Computed values

DD-PBE0 on HSE06 geometries run on cubic boron nitride, C-for-B substitution adjacent to a B monovacancy, charge -1, spin 1/2, about Cs symmetry, nucleus: B with 4 N at 1.48 to 1.60 Å, 3.05 Å from the atom with the most spin, mean of 2 alike finished: ¹¹B isotropic HFCC = -3.21 MHz, ¹¹B anisotropic hyperfine constant b (A∥ = a + 2b) = 0.66 MHz, ¹¹B quadrupolar coupling constant CQ = -1.22 MHz, atomic spin population (Voronoi partitioning) = -0.002 electrons